DFT results

| crystal | space group | theory | wavenumber of the lowest-lying optical phonon at the Brillouin zone centre (negative if imaginary) [cm^-1] |
|---|---|---|---|
| O₂Te | Fdd2, orthorhombic | PET-OMAD-S (machine-learned potential) | 140.2 |